First-principles data

Formula; Symmetry; Case; Method; Result
Sn3PdSr2; #8; -; HSE06; "average DOS within approximately ±0.2 eV of the Fermi level 0.232 states/eV per atom; Voigt–Reuss–Hill shear modulus 29.33 GPa; polycrystalline Young's modulus (Hill) 73.76 GPa; ν_VRH 0.257; aggregate compressional wave velocity V_P 3.746 km s⁻¹; polycrystalline transverse sound velocity 2.141 km s⁻¹"
Al4Ga2PdY; #123; -; HISS; average DOS within approximately ±0.2 eV of the Fermi level 0.140 states/eV per atom
Ag2MnPbTe4; I-42m; -; WC; "average DOS within approximately ±0.2 eV of the Fermi level 0.460 states/eV per atom; spin polarisation near the Fermi level 37.91 %; largest on-site spin moment 3.963 μ_B"
TiVSiC3; #156; [11-20], [1-100] shear strain component = +2.4%; PBEsol; "average DOS within approximately ±0.2 eV of the Fermi level 0.430 states/eV per atom; ΔE vs. the undeformed cell 2.051 meV/atom; shearing stress 2.425 GPa"
ZrAgZn2; F-43m; -; LDA+SOC; "average DOS within approximately ±0.2 eV of the Fermi level 0.384 states/eV per atom; mean magnitude of the group velocity on the Fermi surface 6.118 10⁵ m/s"
YNiB2; Amm2; +0.75% uniaxial strain along [100]; SCAN+rVV10; "average DOS within approximately ±0.2 eV of the Fermi level 0.558 states/eV per atom; mean magnitude of the group velocity on the Fermi surface 2.889 10⁵ m/s; ΔE vs. the undeformed cell 0.809 meV/atom; tension-positive uniaxial stress 1.189 GPa"
Mo4HfSc; #216; pressure: 2.5 GPa; optB88-vdW; average DOS within approximately ±0.2 eV of the Fermi level 0.759 states/eV per atom
Ta3WMo2; P4/mmm; -; HSE06; average DOS within approximately ±0.2 eV of the Fermi level 0.608 states/eV per atom
HfCu; P4/nmm; -; LDA; "average DOS within approximately ±0.2 eV of the Fermi level 0.540 states/eV per atom; mean magnitude of the group velocity on the Fermi surface 4.850 10⁵ m/s"
ZnGa3Al4; Imm2; -; PBEsol; average DOS within approximately ±0.2 eV of the Fermi level 0.358 states/eV per atom
AuGeAs2; #12; pressure: 20 GPa; BLYP; average DOS within approximately ±0.2 eV of the Fermi level 0.336 states/eV per atom
Ga2Hg2Se3Te; #160; -; rVV10; average DOS within approximately ±0.2 eV of the Fermi level 0.095 states/eV per atom
TiP-type HfP; -; -; r2SCAN; average DOS within approximately ±0.2 eV of the Fermi level 0.255 states/eV per atom
W2VSi2Ge; Cmmm; on the lattice of Ti2VSi2Ge; vdW-DF-cx; average DOS within approximately ±0.2 eV of the Fermi level 0.683 states/eV per atom
AlRu2Sc2; #71; -; HSE06; average DOS within approximately ±0.2 eV of the Fermi level 0.439 states/eV per atom
Mo3PtGeSi3; P4mm; on the lattice of Ru3PtGeSi3; HSE06; average DOS within approximately ±0.2 eV of the Fermi level 0.478 states/eV per atom
BiMgAu; #156; -; HSE06; "average DOS within approximately ±0.2 eV of the Fermi level 0.348 states/eV per atom; mean magnitude of the group velocity on the Fermi surface 9.628 10⁵ m/s; Voigt–Reuss–Hill shear modulus 6.20 GPa; polycrystalline Young's modulus (Hill) 17.75 GPa; elastic modulus C11 81.53 GPa; elastic modulus C12 47.21 GPa"
Pd4S; #114; +2.4% strain applied along the [100] axis; PBEsol; "average DOS within approximately ±0.2 eV of the Fermi level 0.526 states/eV per atom; ΔE vs. the undeformed cell 4.067 meV/atom; tension-positive uniaxial stress 3.710 GPa"
RuWTa2; #216; -; HSE06; "average DOS within approximately ±0.2 eV of the Fermi level 0.353 states/eV per atom; mean magnitude of the group velocity on the Fermi surface 3.327 10⁵ m/s"
Bi2N; #166; -; MVS; average DOS within approximately ±0.2 eV of the Fermi level 0.498 states/eV per atom
PbSn3Si2; #44; under biaxial strain of +2.4% in the (100) plane; PBEsol+D3; average DOS within approximately ±0.2 eV of the Fermi level 0.142 states/eV per atom
Fe3WSi2; #123; +1.5% strain applied along the [100] axis; PBEsol; "average DOS within approximately ±0.2 eV of the Fermi level 0.511 states/eV per atom; ΔE vs. the undeformed cell 3.144 meV/atom; tension-positive uniaxial stress 6.129 GPa"
Pt3Au2; P-3m1; -; r2SCAN+SOC; average DOS within approximately ±0.2 eV of the Fermi level 0.871 states/eV per atom
CaBa3N2O; #123; -; PBEsol+SOC; average DOS within approximately ±0.2 eV of the Fermi level 0.743 states/eV per atom